I6K2LaTl (R3) | PBEsol | enthalpy of formation: -1.48 eV atom⁻¹
Cs2HfCl4Br2 (I4/mmm) | HSE06 | enthalpy of formation: -2.09 eV atom⁻¹
HfMoN3Zr (P63mc) | r2SCAN | enthalpy of formation: -1.26 eV atom⁻¹
Ag4RuTi3 (P4/mmm) | PBEsol | enthalpy of formation: -0.13 eV atom⁻¹
MoPdV2 (P4/mmm) | r2SCAN | enthalpy of formation: -0.11 eV atom⁻¹
Cs2Te (Fm-3m) | AM05 | enthalpy of formation: -1.02 eV atom⁻¹ [measured: Cs2Te (Pnma): formation enthalpy = -361.42 kJ/mol (solution calorimetry)]
Fr2Se3 (Cmc21) | r2SCAN | enthalpy of formation: -0.94 eV atom⁻¹
TiCu2Pt2 (I4/mmm) | PBEsol | enthalpy of formation: -0.28 eV atom⁻¹
MnPbPd2 (Fm-3m) | optPBE-vdW | enthalpy of formation: -0.12 eV atom⁻¹
InAl2 (R-3m) | OFR2 | enthalpy of formation: 0.23 eV atom⁻¹
ordered K0.5Na0.5ZnSb (P-3m1) | PBEsol | enthalpy of formation: -0.32 eV atom⁻¹
L21 AlCu2Ti | PBEsol | enthalpy of formation: -0.33 eV atom⁻¹
CrWPt10 (I4/mmm) | r²SCAN+rVV10 (remark: doubtful: it includes the strain energy of another functional's geometry) | enthalpy of formation: -0.15 eV atom⁻¹
ordered ZrSSe0.5Te0.5 (P3m1) | BEEF-vdW | enthalpy of formation: -1.35 eV atom⁻¹
Al2In2NSb3 (Pmm2) | LDA | enthalpy of formation: -0.05 eV atom⁻¹
CuAuV2O6 (R3) | BLYP | enthalpy of formation: -1.72 eV atom⁻¹
Ca2MgPd2 (Immm) | r2SCAN | enthalpy of formation: -0.66 eV atom⁻¹
ordered In0.5Al0.5P0.5Sb0.5 (R3m) | HSE06 | enthalpy of formation: -0.28 eV atom⁻¹
Lu4TeS5 (Pm) | r²SCAN+D3(BJ) (remark: doubtful: it includes the strain energy of another functional's geometry) | enthalpy of formation: -2.19 eV atom⁻¹
Hf3NbNi2 (Fmm2) | HSE06 | enthalpy of formation: -0.24 eV atom⁻¹
ordered AlP0.4As0.4Sb0.2 (Imm2) | MS-PBEl (remark: doubtful: it includes the strain energy of another functional's geometry) | enthalpy of formation: -0.50 eV atom⁻¹
GePtSr2 (Amm2) | WC (remark: doubtful: it includes the strain energy of another functional's geometry) | enthalpy of formation: -0.73 eV atom⁻¹
Br4Cs2Mg (I4/mmm) | LDA (remark: doubtful: it includes the strain energy of another functional's geometry) | enthalpy of formation: -1.96 eV atom⁻¹
As2Ga3LiTe2 (P-4m2) | SCAN+rVV10 | enthalpy of formation: -0.48 eV atom⁻¹
AlFeGaRh3 (I4/mmm) | LDA | enthalpy of formation: -0.58 eV atom⁻¹
ordered HgS0.6Te0.4 (R3m) | AM05 (remark: doubtful: it includes the strain energy of another functional's geometry) | enthalpy of formation: -0.12 eV atom⁻¹
ordered CsLaZn0.5Cd0.5Se3 (Amm2) | PET-OMat-S+D3(BJ) (machine-learned potential) | enthalpy of formation: -1.43 eV atom⁻¹
CaCdNaP (F-43m) | PBEsol | enthalpy of formation: -0.40 eV atom⁻¹
Cu3Ni (Cmmm) | rSCAN | enthalpy of formation: 0.02 eV atom⁻¹
AsLa6PSe4 (C2/m) | r2SCAN | enthalpy of formation: -2.16 eV atom⁻¹
ordered CaAuAs0.5Sb0.5 (P3m1) | r2SCAN | enthalpy of formation: -0.94 eV atom⁻¹
ordered LiAl0.5In0.5Se2 (I-4) | PET-OMAD-S (machine-learned potential) | enthalpy of formation: -0.95 eV atom⁻¹